At the PBEsol on HSE06 geometries level, the silicon-magnesium pair (SiHf–MgHf) in orthorhombic hafnium(IV) oxide (HfO2) (space group Pca2_1) (charge -1, spin 1/2, about C1 symmetry, nucleus: Hf with 7 O at 2.09 to 2.22 Å, 3.58 Å from the atom with the most spin) (remark: this charge is never the stable one; the electron may be partly the host's own) shows a spin density integrated over the atom's Voronoi cell of 0.001 electrons.